First-principles data

DD-PBE0 on HSE06 geometries gives Re_Si in 4H-silicon carbide (P63mc, No. 186) (4H polytype, charge +1, spin 1, on the quasi-cubic site of Si, about C3v symmetry, nucleus: Si with 4 C at 1.88 to 1.90 Å, 3.16 Å from the atom with the most spin, mean of 9 alike) (remark: the isotropic part lacks core polarization) a ²⁹Si isotropic hyperfine coupling constant of -25.1 MHz and an anisotropic ²⁹Si hyperfine constant b (A∥ = a + 2b) of -2.21 MHz.
DD-PBE0 on HSE06 geometries gives the (Au_Si–Mn_i) defect complex in silicon (Si) (charge -1, spin 5/2, about C3v symmetry, nucleus: Si with 4 Si at 2.32 to 2.44 Å and 1 Mn at 2.50 Å, 2.5 Å from the atom with the most spin, mean of 3 alike) (remark: sensitive to the k-mesh; the isotropic part lacks core polarization) a ²⁹Si isotropic hyperfine coupling constant of 3.38 MHz and an anisotropic ²⁹Si hyperfine constant b (A∥ = a + 2b) of 1.20 MHz.
PBEsol on HSE06 geometries gives Sc on Al's site next to Si on Al's site in wurtzite AlN (P63mc) (charge 0, spin 1/2, about C1 symmetry, nucleus: Si with 4 N at 1.71 to 1.79 Å, part of the defect, 3.18 Å from the atom with the most spin) (remark: the isotropic part lacks core polarization) a ²⁹Si isotropic hyperfine coupling constant of -50.2 MHz and an anisotropic ²⁹Si hyperfine constant b (A∥ = a + 2b) of -1.56 MHz.
PBEsol on HSE06 geometries gives Nb_Si in β-silicon nitride (charge -1, spin 1, about Cs symmetry, nucleus: Si with 4 N at 1.69 to 1.75 Å, 3.34 Å from the atom with the most spin, mean of 2 alike) (remark: the isotropic part lacks core polarization) a ²⁹Si isotropic hyperfine coupling constant of -22.6 MHz and an anisotropic ²⁹Si hyperfine constant b (A∥ = a + 2b) of -0.74 MHz.
DD-PBE0 on HSE06 geometries predicts that Si on Hf's site next to interstitial O in HfO2 (Pca21) (charge -1, spin 1/2, about C1 symmetry, nucleus: Si with 6 O at 1.75 to 2.00 Å, part of the defect, 1.76 Å from the atom with the most spin) (remark: this charge is never the stable one; the electron may be partly the host's own; the isotropic part lacks core polarization) has a ²⁹Si isotropic hyperfine coupling constant of 17.9 MHz and an anisotropic ²⁹Si hyperfine constant b (A∥ = a + 2b) of -0.90 MHz.
r2SCAN on HSE06 geometries gives the (Ga_Si–Va_Si) defect complex in zinc-blende Si0.5Ge0.5 (an ordered alloy, charge 0, spin 1/2, about C1 symmetry, nucleus: Si with 4 Ge at 2.39 to 2.42 Å, 6.0 Å from the atom with the most spin) (remark: the isotropic part lacks core polarization) a ²⁹Si isotropic hyperfine coupling constant of -16.3 MHz and an anisotropic ²⁹Si hyperfine constant b (A∥ = a + 2b) of -3.52 MHz.
PBEsol on HSE06 geometries gives F on O's site next to Zr on Si's site in α-quartz SiO2 (P3221) (charge 0, spin 1/2, about C1 symmetry, nucleus: Si with 3 O at 1.61 to 1.62 Å and 1 F at 1.69 Å, 3.01 Å from the atom with the most spin) (remark: this charge is never the stable one; the isotropic part lacks core polarization) a ²⁹Si isotropic hyperfine coupling constant of -145 MHz and an anisotropic ²⁹Si hyperfine constant b (A∥ = a + 2b) of -12.2 MHz.
r2SCAN on HSE06 geometries gives the (Ag_Zn–Si_Zn) defect complex in zinc oxide (ZnO) (charge +2, spin 1/2, about C1 symmetry, nucleus: Si with 4 O at 1.63 to 1.67 Å, part of the defect, 3.59 Å from the atom with the most spin) (remark: the isotropic part lacks core polarization) a ²⁹Si isotropic hyperfine coupling constant of 0.18 MHz and an anisotropic ²⁹Si hyperfine constant b (A∥ = a + 2b) of -0.18 MHz.
hybrid DFT (HSE06) predicts that Si on Hf's site next to a vacancy of O in HfSiO4 (I41/amd) (charge +1, spin 1/2, about Cs symmetry, nucleus: Si with 3 O at 1.62 to 1.63 Å, with the most spin) (remark: this charge is never the stable one; the isotropic part lacks core polarization) has a ²⁹Si isotropic hyperfine coupling constant of -718 MHz and an anisotropic ²⁹Si hyperfine constant b (A∥ = a + 2b) of -49.3 MHz.
r2SCAN on HSE06 geometries predicts that the (B_Si–O_N) defect complex in disilicon dinitride oxide (Si2N2O) (Cmc21, No. 36) (charge +1, spin 1/2, about C1 symmetry, nucleus: Si with 1 O at 1.61 Å and 3 N at 1.70 to 1.84 Å, 1.84 Å from the atom with the most spin) (remark: the isotropic part lacks core polarization) has a ²⁹Si isotropic hyperfine coupling constant of 23.2 MHz and an anisotropic ²⁹Si hyperfine constant b (A∥ = a + 2b) of 0.45 MHz.
DD-PBE0 on HSE06 geometries gives F_O in zircon (ZrSiO4) (charge 0, spin 1/2, about Cs symmetry, nucleus: Si with 4 O at 1.62 to 1.63 Å, 3.54 Å from the atom with the most spin) (remark: this charge is never the stable one; the isotropic part lacks core polarization) a ²⁹Si isotropic hyperfine coupling constant of -10.6 MHz and an anisotropic ²⁹Si hyperfine constant b (A∥ = a + 2b) of -0.71 MHz.
DD-PBE0 on HSE06 geometries gives the (C_O–Si_Al) defect complex in sapphire (alumina) (charge 0, spin 1/2, about C1 symmetry, nucleus: Si with 5 O at 1.79 to 1.99 Å and 1 C at 1.80 Å, part of the defect, 1.8 Å from the atom with the most spin) (remark: the isotropic part lacks core polarization) a ²⁹Si isotropic hyperfine coupling constant of 45.9 MHz and an anisotropic ²⁹Si hyperfine constant b (A∥ = a + 2b) of -1.94 MHz.
r2SCAN on HSE06 geometries gives the (Si_Y–Va_Y) defect complex in cubic yttrium oxide (Ia-3, No. 206) (charge -1, spin 1/2, on the Y site with 6 O at a mean 2.28 Å and the Y site with 6 O at a mean 2.28 Å, about C1 symmetry, nucleus: Si with 4 O at 1.65 to 1.69 Å, part of the defect, 3.04 Å from the atom with the most spin) (remark: this charge is never the stable one; the isotropic part lacks core polarization) a ²⁹Si isotropic hyperfine coupling constant of 3.25 MHz and an anisotropic ²⁹Si hyperfine constant b (A∥ = a + 2b) of -0.46 MHz.